Computed values

Task: estimate the DFT-r2SCAN result for the (1 0 0) surface plane of TeSeO4 (Cc) (O-terminated, with TeSeO2 beneath, from the bulk band edges).
Answer: ionization potential 7.2 eV

Q: What does DFT-HSE06 give for the (001) surface of TlAlBr4 (P2/c) (ending in half a plane of Tl over Br, from the bulk band edges)?
A: The ionization potential is 6.9 eV.

Task: estimate the DFT-r2SCAN result for the (0 0 1) surface plane of BaCu2Ge2O7 (Pnma) (terminated by 2 O, with 2 Cu beneath, from the bulk band edges).
Answer: ionization potential 6.0 eV

Task: estimate the DFT-HSE06 result for the (100) surface of HfZrO4 (P21/c) (ending in O over Zr, from the bulk band edges).
Answer: ionization potential 7.6 eV

Q: What does DFT-r2SCAN give for the (0 1 0) surface plane of Na2MgCl4 (Pbam) (Cl-terminated, with Mg beneath, from the bulk band edges)?
A: The ionization potential is 7.8 eV.

Q: What does DFT-r2SCAN give for the (1 1 1) surface plane of full-Heusler Ru2TiSi (Ti-terminated, with Ru beneath, from the bulk band edges)?
A: The ionization potential is 2.8 eV.

Task: estimate the DFT-r2SCAN result for the (0 1 0) surface plane of Y2MgHfO6 (P21/c) (terminated by 2 O, with YO beneath, from the bulk band edges).
Answer: ionization potential 6.6 eV

Task: estimate the DFT-r2SCAN result for the (1 0 -1) surface plane of Ca3Ga2P4 (C2/c) (Ga-terminated, with CaP beneath, from the bulk band edges).
Answer: ionization potential 3.9 eV

Q: What does DFT-HSE06 give for the (1 1 1) surface plane of spinel CdRh2O4 (terminated by a half layer of Rh, with Cd beneath, from the bulk band edges)?
A: The ionization potential is 4.5 eV.

Q: What does DFT-r2SCAN give for the (1 0 -1) surface plane of La2SiO5 (P21/c) (O-terminated, with 2 O and La beneath, from the bulk band edges)?
A: The ionization potential is 6.3 eV.

Task: estimate the DFT-HSE06 result for the (1 0 1) surface plane of Sr2CuGaO3S (P4/nmm) (O-terminated, with Ga beneath, from the bulk band edges).
Answer: ionization potential 4.5 eV

Q: What does r2SCAN+rVV10 give for the (0 1 0) surface plane of Ba2GeS4 (Pnma) (S-terminated, with Ba2GeS2 beneath, from the bulk band edges)?
A: The ionization potential is 5.9 eV.